Simulation summary

With HISS, we obtain for a Ge dangling bond (backed by two Ge and one Si) with added Cl near the interface of SiO2 on relaxed Si0.25Ge0.75(001) (0.5 Å from interface 2 on the Si0.25Ge0.75 side) (remark: one site in one model; shallow levels aren't counted; a lower structure may be missing) a charge state stable throughout the band gap of Si0.25Ge0.75 of 0.00 e.